In3Sc2Hf3 (Immm) by MACE-MPA-0 (machine-learned potential) (remark: without LO-TO splitting) -> highest phonon wavenumber at q = 0 (without LO–TO splitting) 211 cm⁻¹
Hf2LaKO6 (Amm2) by MACE-MPA-0 (machine-learned potential) (remark: without LO-TO splitting) -> highest phonon wavenumber at q = 0 (without LO–TO splitting) 763 cm⁻¹
Al4CuNi2 (C2/m) by PET-OMat-S (machine-learned potential) (remark: without LO-TO splitting) -> highest phonon wavenumber at q = 0 (without LO–TO splitting) 366 cm⁻¹
Al2InScO6 (Cm) by PBEsol (remark: without LO-TO splitting) -> highest phonon wavenumber at q = 0 (without LO–TO splitting) 782 cm⁻¹